{"formula": "GaAsS4", "sg": "I-4, No. 82", "case": "in the InAsS4 lattice", "xc": "PBEsol", "softest optical mode frequency at q = 0 (negative if unstable) [cm^-1]": 72.80, "average electronic part of the relative permittivity": 5.907, "static refractive index n(0) averaged over directions": 2.430, "signed birefringence (n_ε − n_ω)": 0.115}